compound; space group; theory; result
orthorhombic NiPd3Te2; Ibam, orthorhombic; DFT (r2SCAN); "number of electrons in occupied 3d states per Ni atom 8.9; Ni 3d-band center vs. EF (occupied states) -1.71 eV; number of electrons in occupied 4d states per Pd atom 9.3; Pd 4d-band center vs. EF (occupied states) -2.80 eV; number of electrons in occupied 5s states per Te atom 1.8; Te 5s-band center vs. EF (occupied states) -12.37 eV"
monoclinic Ni2ZrTe3; C2/m, monoclinic; DFT (r2SCAN); "number of electrons in occupied 3d states per Ni atom 8.9; Ni 3d-band center vs. EF (occupied states) -1.86 eV; number of electrons in occupied 4d states per Zr atom 3.1; Zr 4d-band center vs. EF (occupied states) -2.62 eV; number of electrons in occupied 5s states per Te atom 1.8; Te 5s-band center vs. EF (occupied states) -11.66 eV"
monoclinic K3SiTe3; C2/m, monoclinic; r2SCAN+rVV10; "effective mass of holes at an angle of 3° to [10−1] 0.62 m_e; hole effective mass along [010] 1.2 m_e; effective mass of holes at an angle of 8° to [101] 2.6 m_e"
tetragonal Ba2SrSn2O7; I4/mmm, tetragonal; r2SCAN with spin–orbit coupling; r2SCAN gap with SOC 2.87 eV
C10H10Cl4OTi2; P21/c; r2SCAN+rVV10; "shortest H–C bond length 1.08 angstrom; shortest Ti–O bond length 1.80 angstrom; shortest Ti–Cl bond length 2.25 angstrom"
rhombohedral Sc8CP3S4; R-3m, rhombohedral; DFT (r2SCAN); "L* value 63; colour parameter a* -3; CIELAB b* -4; CIELAB chroma 5"
RbKPb2Bi2; Imm2; hybrid DFT (HSE06); theoretical energy band gap 0.00 eV
trigonal Cs3Li2CeCl9; P-3m1, trigonal; r2SCAN+rVV10; V/N 28.5 Å^3/atom
triclinic C24H28N2O6; P-1, triclinic; r2SCAN+rVV10; "44 component of the elastic stiffness tensor in Voigt notation 9.3 GPa; 55 component of the elastic stiffness tensor in Voigt notation 3.6 GPa; 66 component of the elastic stiffness tensor in Voigt notation 4.7 GPa; 14 component of the elastic stiffness tensor in Voigt notation 0.6 GPa; 15 component of the elastic stiffness tensor in Voigt notation 0.9 GPa; 16 component of the elastic stiffness tensor in Voigt notation -0.9 GPa"
monoclinic C12H13F3N2O4; P21, monoclinic; r2SCAN+rVV10; "average Bader volume of C 8.6 Å³; average Bader volume of H 5.2 Å³; average Bader volume of O 16.0 Å³; average Bader volume of N 12.8 Å³; average Bader volume of F 15.1 Å³"
monoclinic BaZn11Al; C2/m, monoclinic; DFT (r2SCAN); electronic DOS at the Fermi energy 0.21 per eV per atom
rhombohedral Na3Ag3W2O6F6; R-3, rhombohedral; hybrid DFT (HSE06); "theoretical minimum direct band gap 4.31 eV; theoretical band gap with SOC 3.97 eV; theoretical minimum direct band gap with spin-orbit coupling 4.21 eV"